DFT results

Formula	System	Method	Remark	Result
AlN in the flat-layer P6_3/mmc-type hexagonal structure (planarity imposed), 33.3% of cation sites occupied by Sc	film constrained in plane to the (0001) net of the wurtzite phase, equibiaxial strain -3%, alloy modeled by one Al32Sc16N48 SQS	r2SCAN+rVV10	-	effective coordination number of Al 3.1; mean bond length of Al 1.782 Å; effective coordination number of Sc 3.9; mean bond length of Sc 1.986 Å; effective coordination number of N 3.1; mean bond length of N 1.827 Å
Rh(CH3C(O)CHC(CH2)O)(C2H4)2 adsorbed on Rh(111) precovered with 23.5 B per nm²	1.57 nm² surface supercell	RPBE//rev-vdW-DF2	the same calculation in rev-vdW-DF2 missed its lab check on clean surfaces; the surface itself rearranges; the layer rearranges into a lower form than its reference; the search may have missed a lower arrangement of the layer; it binds differently on the clean surface	change in adsorption energy from the clean surface (positive if weaker) -1.43 eV